Calculated properties

hybrid DFT (HSE06) predicts that Cu4GeHf3Si (P-6) has a density of states within about 0.4 eV of the Fermi level of 0.244 states/eV per atom.
TASK predicts that a neutral Nb vacancy defect in NbO4Ti (Pmma) (calculated in a cell of 24 atoms) has a density of states within about 0.4 eV of the Fermi level of 0.116 states/eV per atom, a spin polarisation near the Fermi level of -99.50 %, a net spin moment of the cell of 1 μB and a largest spin moment on one atom of 0.400 μB.
DFT (r2SCAN) predicts that a P-for-O substitution (next to 2 Sc and 2 Y) in O4Sc2Y (Cmcm) (1/24 substitution) has a density of states within about 0.4 eV of the Fermi level of 0.185 states/eV per atom.
DFT (LDA) gives In substituting for Sb in Zr6VSb2 (P31m) (1 in 6) a density of states within about 0.4 eV of the Fermi level of 0.934 states/eV per atom.
DFT (r2SCAN) predicts that a neutral Au vacancy (next to 1 Au, 1 Cu and 6 Sn) in AuCuInSn3 (P3m1) (36-atom cell) has a density of states within about 0.4 eV of the Fermi level of 0.373 states/eV per atom.
AM05 gives an As-for-Ge substitution (site 3 of 7) in Ge7Si2Sn3 (Cm) (1/21 substitution) a density of states within about 0.4 eV of the Fermi level of 0.164 states/eV per atom.
DFT (r2SCAN) gives Ag3Pd (P63/mmc) a density of states within about 0.4 eV of the Fermi level of 0.265 states/eV per atom.
DFT (LDA) gives Co5Se8 (F-43m) a density of states within about 0.4 eV of the Fermi level of 0.732 states/eV per atom.
DFT-PBEsol predicts that a neutral Zr vacancy defect in C3Nb2Zr2 (R-3m) (calculated in a cell of 28 atoms) has a density of states within about 0.4 eV of the Fermi level of 0.493 states/eV per atom.
hybrid DFT (HSE06) gives Ru3Ta (C2/m) a density of states within about 0.4 eV of the Fermi level of 0.783 states/eV per atom.
DFT (LDA) gives a Br-for-S substitution (site 2 of 7) in S7SeTa3W (Cm) (1/21 substitution) a density of states within about 0.4 eV of the Fermi level of 0.484 states/eV per atom.
DFT (r2SCAN) predicts that Ag3Au2Mg4 (P-3m1) has a density of states within about 0.4 eV of the Fermi level of 0.257 states/eV per atom.